Crystal; Case; Functional; Remark; Result
amorphous In-Ga oxide (In:Ga = 1:1); "O atom (bonded to 3 In and 1 Ga; 2.89 Å from the defect) at interstitial H (charge -1; as a hydroxyl; nearest metals In at 2.4 Å, Ga at 2.4 Å, Ga at 2.5 Å, Ga at 2.8 Å and Ga at 3.1 Å)"; LAK on r2SCAN geometries; "such values missed their lab check; a learned potential made the glass; it may ionize in a larger cell; metals trap two of the electrons, and in HSE06 such forms are almost never as stable as charge +1"; ¹⁷O quadrupolar coupling constant C_Q 4.03 MHz
In-Ga-O in the amorphous phase (In:Ga at. ratio 3:1); "O atom (bonded to 1 In and 3 Ga; 3.38 Å from the defect) at an O vacancy (charge 0; the missing O was bonded to 3 In and 1 Ga; nearest metals In at 1.8 Å, In at 2.0 Å, Ga at 2.1 Å, In at 2.7 Å and Ga at 3.7 Å)"; LAK on r2SCAN geometries; "such values missed their lab check; a learned potential made the glass; it may ionize in a larger cell"; ¹⁷O quadrupolar coupling constant C_Q 2.87 MHz
In-Ga-O in the amorphous phase (In:Ga at. ratio 1:5); "O atom (bonded to 3 Ga; 1.96 Å from the defect) at interstitial H (charge +1; as a hydroxyl; nearest metals Ga at 2.4 Å, Ga at 2.5 Å, Ga at 2.6 Å, Ga at 2.8 Å and Ga at 3.1 Å)"; HSE06 on r2SCAN geometries; "such values missed their lab check; a learned potential made the glass; includes a lasting rearrangement of the glass"; ¹⁷O quadrupolar coupling constant C_Q 5.53 MHz
amorphous In-Ga-Zn oxide (In:Ga:Zn = 1:4:1); "O atom (bonded to 3 In and 1 Ga; 2.68 Å from the defect) at an O vacancy (charge 0; the missing O was bonded to 3 In and 1 Ga; nearest metals Ga at 1.6 Å, In at 1.8 Å, In at 2.6 Å, In at 2.7 Å and Ga at 3.2 Å)"; HSE06 on r2SCAN geometries; "such values missed their lab check; a learned potential made the glass"; ¹⁷O quadrupolar coupling constant C_Q 1.71 MHz
amorphous indium gallium zinc oxide with an atomic ratio of In:Ga:Zn = 2:3:1; "O atom (bonded to 2 In and 1 Ga; 3.27 Å from the defect) at an O vacancy holding one H (charge -1; as H on metal; the missing O was bonded to 1 In, 2 Ga and 1 Zn; nearest metals In at 1.6 Å, Ga at 2.0 Å, Ga at 2.1 Å, Zn at 2.7 Å and Ga at 3.5 Å)"; r2SCAN meta-GGA; "such values missed their lab check; a learned potential made the glass; it may ionize in a larger cell; metals trap two of the electrons, and in HSE06 such forms are almost never as stable as charge +1"; "¹⁷O quadrupolar coupling constant C_Q 4.49 MHz; EFG tensor asymmetry 0.54"
amorphous indium gallium zinc oxide with an atomic ratio of In:Ga:Zn = 10:1:1; "O atom (bonded to 4 In; 3.47 Å from the defect) at interstitial H (charge +1; as a hydroxyl; nearest metals In at 2.7 Å, In at 2.7 Å, In at 2.7 Å, In at 3.2 Å and In at 3.2 Å)"; LAK on r2SCAN geometries; "such values missed their lab check; a learned potential made the glass; the structure isn't a minimum in HSE06"; ¹⁷O quadrupolar coupling constant C_Q 1.90 MHz
amorphous indium gallium zinc oxide with an atomic ratio of In:Ga:Zn = 3:1:1; "O atom (bonded to 2 In and 2 Zn; 3.53 Å from the defect) at interstitial H (charge -1; as H on metal; nearest metals In at 1.7 Å, Ga at 2.4 Å, Ga at 2.9 Å, In at 2.9 Å and In at 3.2 Å)"; HSE06 on r2SCAN geometries; "such values missed their lab check; a learned potential made the glass; usually not the lowest form at this charge"; ¹⁷O quadrupolar coupling constant C_Q 3.55 MHz
amorphous indium gallium zinc oxide with an atomic ratio of In:Ga:Zn = 2:1:3; "O atom (bonded to 1 In and 3 Zn; 2.91 Å from the defect) at an O vacancy holding two H (charge 0; as two H on metals; the missing O was bonded to 4 In; nearest metals In at 2.2 Å, In at 2.3 Å, In at 2.4 Å, In at 2.8 Å and Zn at 3.0 Å)"; LAK on r2SCAN geometries; "such values missed their lab check; a learned potential made the glass"; ¹⁷O quadrupolar coupling constant C_Q -1.93 MHz
amorphous indium gallium zinc oxide with an atomic ratio of In:Ga:Zn = 4:1:1; "O atom (bonded to 1 In, 1 Ga and 1 Zn; to 2 In and 1 Ga without the defect; 1.99 Å from the defect) at an O vacancy (charge +2; the missing O was bonded to 2 In, 1 Ga and 1 Zn; nearest metals Zn at 2.2 Å, Ga at 2.3 Å, In at 2.5 Å, In at 2.5 Å and Ga at 3.2 Å)"; LAK on r2SCAN geometries; "such values missed their lab check; a learned potential made the glass; includes a lasting rearrangement of the glass; the sign means little, as η is near 1"; ¹⁷O quadrupolar coupling constant C_Q -4.69 MHz
amorphous Ga2O3; O atom (bonded to 4 Ga at 1.86 to 2.25 Å), defect-free, quenched sample 7; HSE06 on r2SCAN geometries; "such values missed their lab check; a learned potential made the glass"; ¹⁷O quadrupolar coupling constant C_Q -4.33 MHz
amorphous indium gallium zinc oxide with an atomic ratio of In:Ga:Zn = 3:2:1; "O atom (bonded to 2 In and 2 Ga; 3.85 Å from the defect) at an O vacancy holding two H (charge 0; as two H on metals; the missing O was bonded to 3 In and 1 Ga; nearest metals In at 2.1 Å, Ga at 2.2 Å, In at 2.4 Å, In at 2.4 Å and Ga at 3.7 Å)"; LAK on r2SCAN geometries; "such values missed their lab check; a learned potential made the glass"; ¹⁷O quadrupolar coupling constant C_Q -1.27 MHz
amorphous indium gallium zinc oxide with an atomic ratio of In:Ga:Zn = 1:2:1; "O atom (bonded to 2 In, 1 Ga and 1 Zn; 3.71 Å from the defect) at an O vacancy holding one H (charge -1; as H on metal; the missing O was bonded to 1 In, 1 Ga and 1 Zn; nearest metals Zn at 1.7 Å, Ga at 1.9 Å, In at 2.6 Å, Ga at 3.0 Å and Ga at 3.4 Å)"; r2SCAN meta-GGA; "such values missed their lab check; a learned potential made the glass; it may ionize in a larger cell; metals trap two of the electrons, and in HSE06 such forms are almost never as stable as charge +1"; "¹⁷O quadrupolar coupling constant C_Q 3.92 MHz; EFG tensor asymmetry 0.36"
amorphous In-Ga oxide (In:Ga = 2:1); "O atom (bonded to 2 In and 1 Ga; 2.55 Å from the defect) at an O vacancy holding one H (charge -1; as H on metal; the missing O was bonded to 1 In and 2 Ga; nearest metals Ga at 1.8 Å, Ga at 2.0 Å, In at 2.4 Å, Ga at 2.8 Å and In at 3.1 Å)"; LAK on r2SCAN geometries; "such values missed their lab check; a learned potential made the glass; it may ionize in a larger cell; metals trap two of the electrons, and in HSE06 such forms are almost never as stable as charge +1"; ¹⁷O quadrupolar coupling constant C_Q 4.05 MHz
Ga-Zn-O in the amorphous phase (Ga:Zn at. ratio 5:1); O atom (bonded to 2 Ga and 1 Zn at 1.84 to 2.08 Å), defect-free, quenched sample 8; r2SCAN meta-GGA; "such values missed their lab check; a learned potential made the glass"; "¹⁷O quadrupolar coupling constant C_Q 5.32 MHz; EFG tensor asymmetry 0.49"
amorphous indium gallium zinc oxide with an atomic ratio of In:Ga:Zn = 1:1:2; "O atom (bonded to 1 In, 1 Ga and 1 Zn; 3.09 Å from the defect) at an O vacancy (charge 0; the missing O was bonded to 2 In and 1 Ga; nearest metals Ga at 1.5 Å, In at 1.7 Å, In at 2.2 Å, Ga at 3.3 Å and Ga at 3.5 Å)"; LAK on r2SCAN geometries; "such values missed their lab check; a learned potential made the glass"; ¹⁷O quadrupolar coupling constant C_Q 4.67 MHz
Ga-Zn-O in the amorphous phase (Ga:Zn at. ratio 1:2); "O atom (bonded to 2 Ga and 1 Zn; 3.37 Å from the defect) at an O vacancy holding two H (charge +2; as one H on metal and a hydroxyl; the missing O was bonded to 2 Ga and 1 Zn; nearest metals Ga at 1.9 Å, Ga at 1.9 Å, Ga at 2.9 Å, Zn at 3.0 Å and Zn at 3.3 Å)"; r2SCAN meta-GGA; "such values missed their lab check; a learned potential made the glass"; "¹⁷O quadrupolar coupling constant C_Q 4.89 MHz; EFG tensor asymmetry 0.81"
In-Ga-O in the amorphous phase (In:Ga at. ratio 1:2); "O atom (bonded to 1 In and 2 Ga; 3.27 Å from the defect) at interstitial H (charge -1; as a hydroxyl; nearest metals Ga at 2.3 Å, Ga at 2.4 Å, Ga at 2.6 Å, Ga at 3.0 Å and In at 3.3 Å)"; r2SCAN meta-GGA; "such values missed their lab check; a learned potential made the glass; metals trap two of the electrons, and in HSE06 such forms are almost never as stable as charge +1"; "¹⁷O quadrupolar coupling constant C_Q 4.12 MHz; EFG tensor asymmetry 0.34"
Ga-Zn-O in the amorphous phase (Ga:Zn at. ratio 2:1); O atom (bonded to 2 Ga and 1 Zn at 1.83 to 1.90 Å), defect-free, quenched sample 4; r2SCAN meta-GGA; "such values missed their lab check; a learned potential made the glass"; "¹⁷O quadrupolar coupling constant C_Q 4.87 MHz; EFG tensor asymmetry 0.27"
In2O3 in the amorphous state; "O atom (bonded to 3 In; 3.87 Å from the defect) at interstitial H (charge -1; as a hydroxyl; nearest metals In at 2.6 Å, In at 2.7 Å, In at 2.7 Å, In at 2.9 Å and In at 2.9 Å)"; r2SCAN meta-GGA; "such values missed their lab check; a learned potential made the glass; metals trap two of the electrons, and in HSE06 such forms are almost never as stable as charge +1; includes a lasting rearrangement of the glass"; "¹⁷O quadrupolar coupling constant C_Q 4.82 MHz; EFG tensor asymmetry 0.82"
amorphous In-Zn oxide (In:Zn = 2:1); "O atom (bonded to 2 In and 2 Zn; 3.58 Å from the defect) at interstitial H (charge +1; as a hydroxyl; nearest metals In at 2.7 Å, In at 2.8 Å, Zn at 2.8 Å, In at 2.9 Å and In at 3.1 Å)"; LAK on r2SCAN geometries; "such values missed their lab check; a learned potential made the glass"; ¹⁷O quadrupolar coupling constant C_Q -2.46 MHz
amorphous indium gallium zinc oxide with an atomic ratio of In:Ga:Zn = 1:3:6; "O atom (bonded to 2 Ga and 2 Zn; 2.83 Å from the defect) at an O vacancy (charge +2; the missing O was bonded to 1 Ga and 2 Zn; nearest metals Zn at 2.3 Å, Zn at 2.4 Å, Zn at 2.9 Å, Ga at 3.0 Å and Ga at 3.1 Å)"; HSE06 on r2SCAN geometries; "such values missed their lab check; a learned potential made the glass; includes a lasting rearrangement of the glass; the sign means little, as η is near 1"; ¹⁷O quadrupolar coupling constant C_Q 4.59 MHz
amorphous indium gallium zinc oxide with an atomic ratio of In:Ga:Zn = 5:1:6; O atom (bonded to 3 In at 2.09 to 2.23 Å), defect-free, quenched sample 6; r2SCAN meta-GGA; "such values missed their lab check; a learned potential made the glass"; "¹⁷O quadrupolar coupling constant C_Q 4.58 MHz; EFG tensor asymmetry 0.82"
In-Zn-O in the amorphous phase (In:Zn at. ratio 1:2); "O atom (bonded to 3 In and 1 Zn; 4.00 Å from the defect) at an O vacancy holding two H (charge +2; as one H on metal and a hydroxyl; the missing O was bonded to 1 In and 3 Zn; nearest metals Zn at 1.9 Å, Zn at 2.0 Å, In at 2.2 Å, Zn at 2.2 Å and Zn at 2.8 Å)"; r2SCAN meta-GGA; "such values missed their lab check; a learned potential made the glass"; "¹⁷O quadrupolar coupling constant C_Q 2.87 MHz; EFG tensor asymmetry 0.41"
In-Zn-O in the amorphous phase (In:Zn at. ratio 1:3); "O atom (bonded to 4 Zn; 2.84 Å from the defect) at an O vacancy holding one H (charge -1; as H on metal; the missing O was bonded to 2 In and 2 Zn; nearest metals Zn at 1.9 Å, In at 1.9 Å, Zn at 2.1 Å, In at 2.4 Å and Zn at 2.7 Å)"; LAK on r2SCAN geometries; "such values missed their lab check; a learned potential made the glass; it may ionize in a larger cell; metals trap two of the electrons, and in HSE06 such forms are almost never as stable as charge +1"; ¹⁷O quadrupolar coupling constant C_Q 3.90 MHz